Simulation summary

corundum (Al2O3), Au incorporated on the Al sublattice (Au_Al), charge +2, atom: Al with 6 O at 1.80 to 2.10 Å, 2.8 Å from the defect by PBEsol ΔSCF on r2SCAN geometries (remark: such values missed their lab check, which had only other elements) → binding-energy shift of the Al 2p photoemission peak from its position in the defect-free material 1.17 eV